Calculated properties

1. RuGa2 in Fddd: r2SCAN maximum first-shell bond length around ruthenium 2.740 Å
2. Pt-Ni-Cu-Ru compound Pt2Ni2CuRu3 in Fmmm, -1% biaxial strain in the (001) plane: PBEsol maximum first-shell bond length around ruthenium 2.663 Å, lattice strain Δd/d0 of the (001) planes 1.206 %
3. Sc-Fe-Ru-In compound Sc2FeRuIn2 in Amm2: HSE06 maximum first-shell bond length around ruthenium 2.805 Å
4. RuAl2 in Fddd, -1% biaxial strain in the (001) plane: r2SCAN maximum first-shell bond length around ruthenium 2.690 Å, lattice strain Δd/d0 of the (001) planes 0.486 %
5. Mg-Ru-Ga compound MgRuGa in Pmmm, +2.4% biaxial strain in the (100) plane: r2SCAN maximum first-shell bond length around ruthenium 2.888 Å, lattice strain Δd/d0 of the (100) planes -2.113 %
6. YRuO3 in Pnma: PBEsol maximum first-shell bond length around ruthenium 2.055 Å